First-principles data

intermetallic Y₂Cu₂Bi [P4/mbm] was studied in r2SCAN meta-GGA, where its mean interband ε2 from 800 to 2500 nm equals 33.
Within r2SCAN meta-GGA, intermetallic RhPd₂Al₃ [P4/mmm] is found to have a mean interband ε2 from 800 to 2500 nm of 26.
Within r2SCAN meta-GGA, intermetallic Rh₅Ir₂Zn [I4/mmm] is found to have a mean interband ε2 from 800 to 2500 nm of 112.
Pd4Au4Zn [I4/mmm] was studied in r2SCAN meta-GGA, where its mean interband ε2 from 800 to 2500 nm equals 24.
the scandium titanium phosphide Sc₂TiP₃ [C2/m] was studied in r2SCAN meta-GGA, where its mean interband ε2 from 800 to 2500 nm equals 12.
Within r2SCAN meta-GGA, the actinium magnesium mercury hydride AcMgHgH [P4/nmm] is found to have a mean interband ε2 from 800 to 2500 nm of 18.
La8GeSe3S4 [R-3m] was studied in r2SCAN+rVV10, where its mean interband ε2 from 800 to 2500 nm equals 10.
Within r2SCAN meta-GGA, TiNi5P [P4/mmm] is found to have a mean interband ε2 from 800 to 2500 nm of 37.